Computed values

## YScCl2 (P2/m), sheet, 1 layer
PBE+D3(BJ) results
vacuum work function: 4.54 eV

## (10-10)-oriented trigonal F₆Li₂Zr surface, film thickness 8.6 Å
PET-MAD-S 1.6+D3(BJ) (machine-learned potential) results
surface formation energy: 0.50 J/m²